Compound & System & Theory & Remark & Vibrational frequency of P in the fixed host (lowest of three modes) [cm⁻¹] & Vibrational frequency of P in the fixed host (middle of three modes) [cm⁻¹] & Vibrational frequency of P in the fixed host (highest of three modes) [cm⁻¹] \\
\hline
P absorbed interstitially beneath the Si-terminated (021) surface of C49 TiSi$_2$ & axes a < c < b, 1.2 P atoms/nm², most stable site up to 2.37 Å deep & rev-vdW-DF2 & the real surface would probably be partly covered by its own adatoms; a host atom moved far off its site; metastable, as a structure with a displaced host atom lies over 1 eV lower & 186 & 355 & 392 \\